Calculated properties

Formula, Space group, System, Functional, Total energy per atom referenced to zero strain [meV atom⁻¹], Mean in-plane stress σ∥ (positive = tensile) [GPa]
AgCu₂I₄, P4̄2m, "(001) biaxial strain, ε = +2.4%", HSE06, 1.869, 0.460
MgAl2Se4, I-42m, "+3% biaxial strain in the (001) plane, other dimensions held", PET-OMAD-S (machine-learned potential), 13.05, 2.656